compound; symmetry; theory; alloy formation enthalpy from the Imm2 parent compounds Ga3PAs2 and In3PAs2 [meV atom⁻¹]
InGa2PAs2; Imm2; GFN1-xTB (tight binding); -168.0